Computed values

Crystal & Symmetry & Functional & Result \\
\hline
Ba3SrCa2 & P4/mmm & DFT-r2SCAN & C11 11.8 GPa; C12 10.0 GPa; C13 9.6 GPa; C33 11.2 GPa; C44 8.7 GPa; C66 10.7 GPa \\
Ba2HTeO6 & P1 & DFT-r2SCAN & spacing between the uppermost valence band and the next one of like spin 0.04 eV \\